Calculated properties

Within CCSD(T)//PBE0-D3(BJ), the gas-phase reaction CrCl4 → CrCl3 + Cl (remark: a large T1 diagnostic) is found to have a DH_298 (bond dissociation enthalpy) of 238.4 kJ mol⁻¹. cleavage of hydrogen from surface-bound C2H5, with CH3CH and H both staying adsorbed, on Mo3Si(110) terminated by silicon was studied in optB88-vdW//rev-vdW-DF2 (remark: not checked against measurements), where its surface reaction energy ΔE, each adsorbate in its own cell equals 0.71 eV. The reaction OH* + phenol → OPh* + H2O on amorphous SiO2 surface bearing 4.1 OH groups per nm² (supercell area 1.45 nm², p_gas = 10 Pa) was studied in transition-state theory on ωB97M-V//r2SCAN+rVV10 (remark: r2SCAN+rVV10 missed its lab check on sticking probabilities; one patch of a glass that a learned potential made; the adsorbed and transition states count from slightly different forms of the surface; the slab has a lower form), where its Arrhenius activation energy at 250 °C, relative to the adsorbed state equals 1.47 eV and its log10 of the rate constant from the adsorbed state in s⁻¹ at 250 °C equals -0.9. Within PBEsol + Landauer transport, boron at the Σ17 (530) symmetric grain boundary with tilt axis [001] in body-centred cubic molybdenum (interstitial site, solute coverage 3.46 atoms/nm²) (remark: the same calculation in r2SCAN missed its lab check on pure metals' clean boundaries; the solute changed the boundary's structure; may not be converged) is found to have an excess specific resistance relative to the clean boundary of -0.012 fΩ m², a specific resistance (resistance × area) of 0.799 fΩ m², a mean electron reflectance of 49.7 % and a specific Landauer conductance (per unit area) of 0.6223 ×10¹⁵ S/m². Within PBEsol on HSE06 geometries, a vacancy of Ga next to a vacancy of P in zinc-blende GaP (F-43m) (charge +1, spin 1/2, about Cs symmetry, nucleus: P with 3 Ga at 2.31 to 2.34 Å, 3.6 Å from the atom with the most spin, mean of 2 alike) is found to have an atomic spin population (Voronoi partitioning) of 0.066 electrons. one Cr atom on free-standing monolayer 1H-WS2 with a vacancy of one W and three of its S neighbours (cut from the upper face) (where it lands from below) was studied in r2SCAN+rVV10, where its Bader charge on the Cr atom equals 0.96 e, its atomic moment of chromium by Hirshfeld analysis equals 2.75 μ_B, its total spin moment of the cell equals 2 μ_B, its shortest Cr–S interatomic distance equals 2.27 angstrom and its shortest Cr–W interatomic distance equals 2.88 angstrom. Al on Si's site next to interstitial C in 4H-SiC (P63mc) (4H polytype, charge 0, spin 1/2, on the quasi-cubic site of Si, about Cs symmetry, nucleus: C with 1 C at 1.28 Å, 2 Si at 1.80 to 1.98 Å and 1 Al at 2.17 Å, part of the defect and with the most spin, mean of 2 alike) was studied in HSE06, where its A_iso(¹³C) equals 89.6 MHz, its b(¹³C) (where A∥ = a + 2b) equals 28.7 MHz, its atomic spin population (Voronoi partitioning) equals 0.290 electrons, its PAW-sphere s spin population of the atom equals 0.017 electrons and its site-projected net spin of p character (PAW sphere) equals 0.143 electrons. the intermediate in the aqueous cleavage of the Ga-N bond of [Ga(OH)3-NH2]⁻ (a cluster model of GaN in an alkali) by H3PO4 (3 further explicit waters, etchant at 1 mol/L, a path on which the metal first binds the new group; at this point: with the bond whole and a new group other than water on the metal) was studied in ωB97M-V/SMD//B3LYP-D4, where its Ga-N WBO (bond to leaving group) equals 0.49, its central Ga atomic charge (IAO) equals 1.36 e and its IAO atomic charge on the departing N atom equals -0.79 e. Within PBEsol + Boltzmann transport with a constant mean free path, Ta3B2 (P4/mbm) (r2SCAN structure) (remark: the same calculation in r2SCAN missed its lab check) is found to have an apparent carrier concentration from the magnitude of the mean Hall coefficient at 295 K of 2.38 ×10²² cm⁻³ and a μ_Hall/ℓ (T = 295 K, MFP ℓ in nm) of 1.79 cm²/(V s). the elementary step Si2H6(ad) → SiH3SiH2(ad) + H(ad) on acac-modified Rh(111) (ligand density 1.9 nm⁻²) (1.57 nm² cell, acac: acetylacetonate) was studied in RPBE//rev-vdW-DF2 (remark: a bond is so stretched that an adsorbate may be little more than its pieces; an adsorbed state may be short-lived; the saddle is mainly another motion than the bond's breaking), where its reverse barrier referenced to the products adsorbed separately equals 4.13 eV. the gas-phase reaction BH2F → BF + H2 was studied in r2SCAN+rVV10//PBE0-D3(BJ) (remark: the same calculation in ωB97M-V missed its lab check on main-group barriers), where its Eyring activation enthalpy at 298 K (single step) equals 379.0 kJ mol⁻¹. The (V_O + C_O) complex in ordered Hf0.5Zr0.5O2 (Pc) (polar orthorhombic phase, Hf and Zr in alternate (001) planes, charge -1, spin 1/2, on the O site with 1 Hf and 2 Zr at a mean 2.11 Å and the O site with 2 Hf and 2 Zr at a mean 2.19 Å, about C1 symmetry, nucleus: O with 2 Zr at 2.06 to 2.13 Å and 1 Hf at 2.14 Å, 2.13 Å from the atom with the most spin) was studied in DD-PBE0 on HSE06 geometries (remark: this charge is never the stable one), where its ¹⁷O Fermi contact term equals -6.32 MHz, its electron–nuclear dipolar coupling constant T for ¹⁷O (A∥ = A_iso + 2T) equals -2.82 MHz, its electric quadrupole interaction constant eQV_zz/h of O-17 equals 1.16 MHz and its atomic spin population (Voronoi partitioning) equals 0.042 electrons. The model's 3 O atoms bonded to two Hf and one Si in the amorphous SiO2 on the channel's upper face in a stack of HfO2/SiO2/strained-Si0.75Ge0.25(001) stack (Si in-plane lattice parameter) was studied in PBEsol on HSE06 geometries (remark: atoms' shifts narrowly missed their lab check; one small model of the interface; the alloy is an ordered stand-in), where its average initial-state O 1s XPS shift from the mean binding energy inside the amorphous SiO2 on the top side of the channel equals 0.11 eV, its minimum O 1s core-level binding-energy shift (initial-state approximation, referenced to the mean inside the amorphous SiO2 layer on the upper face of the channel) equals -0.08 eV and its highest O 1s binding energy shift neglecting final-state effects, measured from the average line inside the amorphous SiO2 atop the channel equals 0.38 eV. Within HSE06-D3(BJ)//r2SCAN+rVV10, the reaction [C2H3O2]* + MoCl5 → Cl* + [C2H3O2]MoCl4* at a full inhibitor layer of acetic acid (bound by AcOH + OH* → C2H3O2* + H2O; 5.4 per nm²) on amorphous Al2O3 surface bearing 7.2 OH groups per nm² (1.11 nm² periodic slab model) (remark: not checked against measurements; one patch of a glass that a learned potential made; other bonds change too; the reference layer relaxed to a lower form; the slab has a lower form) is found to have a reaction energy before product desorption, relative to the separated reactants of -0.15 eV. Within LAK on r2SCAN geometries, the F-43m GaAs host with germanium incorporated at 3.7% of the arsenic lattice positions (8.1×10²⁰ cm⁻³) (neutral dopants in a periodic supercell, undoped r2SCAN lattice parameters, without SOC) (remark: the same calculation in HSE06 missed its lab check) is found to have an absorption-edge blueshift of 0.346 eV, a free-hole optical mass m_opt of 0.430 mₑ and a plasma energy E_p without background dielectric screening of 1.62 eV. Ti_Si in beta-silicon nitride (charge state 0, defect concentration 1×10²⁰ cm⁻³, T = 300 K, within the RTA) was studied in HSE06 (partly with r2SCAN force constants) + T-matrix and Boltzmann transport (remark: the same calculation in r2SCAN missed its lab check; this method makes the pure crystal's conductivity far too high), where its upper cutoff frequency for 50% of the cumulative phonon thermal conductivity equals 3.4 THz and its phonon MFP Λ at κ_cum/κ_L = 50% equals 380 nm. Within ωB97M-V/SMD//B3LYP-D4, the second intermediate in the aqueous cleavage of the Ge-Sn bond of Ge(OH)3-SnH3 (a cluster model of GeSn) by water (3 further explicit waters, in pure water, associative path; at this point: with the bond broken and a new group on the center) is found to have a central Ge atomic charge (IAO) of 1.79 e and an IAO atomic charge on the departing Sn atom of -0.07 e. gaseous SnMe2(NMe2)2 was studied in PBE0-D3(BJ), where its d(Sn-C), centre to ligand equals 2.133 angstrom, its d(Sn-N), centre to ligand equals 2.043 angstrom, its IAO atomic charge at the Sn center equals 1.34 e and its q_Bader(Sn), central atom equals 1.88 e. Within PBE0-D3(BJ)//ωB97X-D3(BJ), the gas-phase DEA reaction RuOF4 + e⁻ → RuOF3⁻ + F (remark: not checked against measurements; a ground state's spin is unsure) is found to have a thermochemical threshold at 0 K of -0.54 eV. Within r2SCAN+rVV10, the planar-constrained layered hexagonal phase of GaN with scandium occupying entire c-axis columns at a cation fraction of 50% (variable-cell relaxation to zero stress, Ga24Sc24N48 supercell) is found to have a cell volume per cation of 24.17 Å3 and a c/a ratio of 1.281. the reaction CH2OH* → HCHO* + H* on Ir(111) was studied in optB88-vdW//rev-vdW-DF2 (remark: not checked against measurements), where its surface reaction energy ΔE, each adsorbate in its own cell equals 0.03 eV. gaseous TiCl(OH) (name: chloro(hydroxo)titanium) was studied in ωB97X-D3(BJ), where its interatomic distance d(Ti-Cl) equals 2.267 angstrom, its interatomic distance d(Ti-O) equals 1.813 angstrom and its Cl-Ti-O bond angle equals 172 degrees. Within r2SCAN, Si substituting for Ti at the coherent interface of C54 TiSi2(001) with O-terminated α-quartz SiO2(0001) (one antisite atom per 0.59 nm², matched at 1:1 surface cells, rotated by 0.1°, SiO2 strained by -2.9% and -3.4%, with a the shortest axis and c the longest) (remark: not checked against measurements; an idealized interface, with no sites tried inside the SiO2; the host has moments that may be an artifact; the conductor would break within itself first; the fracture surfaces are metastable; the bare oxygen-rich face may have a lower form) is found to have a surface segregation energy of an antisite defect in bulk TiSi2 to the TiSi2 fracture surface, negative if bound of -4.98 eV. Within LDA on r2SCAN geometries, 1/2[1-10](111) slip in scandium trialuminide (Pm-3m) (interplanar spacing at the slip plane 2.43 Å, 3% tensile strain normal to the slip plane, work against the constant normal stress included) (remark: not checked against measurements) is found to have an unstable SFE with both in-plane and out-of-plane relaxation of 604 mJ/m². the aqueous cleavage of the Ge-Si bond of Ge(OSiH3)(SiH3)2-SiH3 (a cluster model of SiGe under its native oxide) by F⁻ (3 further explicit waters, etchant at 1 mol/L, associative path) was studied in LC-ωPBE-D3(BJ)/SMD//B3LYP-D4 (remark: this method missed its lab check; no saddle was found, so a constrained structure stands in for it), where its ΔG_TS1 relative to the sum of the isolated reactants (Ge–F bond making, T = 25 °C) equals 53.4 kJ mol⁻¹. Within rev-vdW-DF2, the dissociation step *Ti(HI)(NH)I3 → *Ti(NH)I3 + *HI on the (100) facet of TiN terminated by both N and Ti (remark: this method missed its lab check; the barrier may be far too high, as the path may not begin at the reactant's lowest pose; only an estimate, as no saddle converged) is found to have an activation energy (E_a) relative to the adsorbed reactant state of 0.84 eV. A vacancy of O next to interstitial H in Cu2O (Pn-3m) (charge +1, D2d but nearly Td symmetry, local vibrational mode: the 2nd highest of 2) was studied in r2SCAN (remark: the H fills the vacancy), where its Δω_harm (H→D at the defect) equals -355.9 1/cm and its harmonic isotopic frequency ratio ω_H/ω_D (D substituted for the H atom of the defect) equals 1.403. An N atom (bonded to 2 C and Ti, and to Ru of the surface; one of 3 alike) of intact adsorbed Ti(NMe2)4 on clean Ru(0001) surface (surface coverage 0.99 nm⁻²) was studied in PBEsol ΔSCF on r2SCAN+rVV10 geometries (remark: its lab check passed, but had no case like this), where its N 1s core-level binding energy (CLBE, Fermi-level reference, aligned to one measured peak) equals 398.79 eV. An In atom (bonded to 6 O; 3.89 Å from the defect) at an O vacancy holding two H (charge 0; as two H on metals; the missing O was bonded to 3 In; nearest metals In at 1.7 Å, In at 2.3 Å, In at 2.3 Å, In at 3.1 Å and In at 3.6 Å) in amorphous In-Ga-Zn-O (In:Ga:Zn = 10:1:1) was studied in LAK on r2SCAN geometries (remark: such values missed their lab check, which had only other elements; a learned potential made the glass), where its indium-115 quadrupolar coupling C_Q equals 201 MHz. Within r2SCAN+rVV10//rev-vdW-DF2, the cleavage of surface-bound SiI into adsorbed I and Si atoms on the Co/Si-terminated (100) facet of CoSi (remark: the same calculation in rev-vdW-DF2 missed its lab check; the slab's lower magnetic state isn't used) is found to have an activation energy (E_a) relative to the adsorbed reactant state of 0.20 eV. Within CCSD(T)//ωB97X-D3(BJ), the gas-phase dissociative ionization e⁻ + GeH2FCl → GeHFCl + H⁺ + 2 e⁻ (remark: not checked against measurements) is found to have a thermochemical threshold at 0 K of 17.15 eV. the reaction TaCp(CO)4(g) + 2 SiHCl3(g) + 9/2 H2(g) → TaSi2(s) + 5/2 C2H4(g) + 4 CO(g) + 6 HCl(g) was studied in CCSD(T) with measured sublimation enthalpies and rev-vdW-DF2's formation energy of the solid, where its heat of reaction at 298 K (ΔH) equals 5.13 eV.